According to CCSD(T)//ωB97X-D3(BJ), electron-impact cracking of NH₂OH gas to HONH⁺ + H + 2e⁻ (parent molecule: hydroxylamine) has a thermochemical threshold Eth(0 K) of 13.05 eV.
At the r2SCAN-D4//ωB97X-D3(BJ) level, the F-loss channel forming ZnBr⁻ in DEA to gaseous ZnFBr (remark: not checked against measurements) shows a thermochemical threshold Eth(0 K) of 2.96 eV.
According to PBE0-D3(BJ)//ωB97X-D3(BJ), the gas-phase dissociative ionization e⁻ + Mo(MeCp)(CO)2(NO) → Mo(MeCp)(CO)(NO)⁺ + CO + 2 e⁻ (remark: not checked against measurements; the double hybrid and the other functionals disagree) has a thermochemical threshold Eth(0 K) of 9.27 eV.
At the B2GP-PLYP-D3(BJ)//ωB97X-D3(BJ) level, Br⁻ production by DEA to gas-phase CHF₂Br with CHF₂ as the neutral fragment (remark: not checked against measurements) shows a thermochemical threshold Eth(0 K) of -0.40 eV.